With PBEsol, we obtain for the Co_Ru defect in half-Heusler RuSbTa (substitution level 1/8) (remark: doubtful: the moment doesn't fit the electron count, so bands are partly filled on this k-mesh) a net spin magnetization integrated over the cell of 0.552 Bohr magnetons and a maximum site-projected spin moment of 0.106 Bohr magnetons.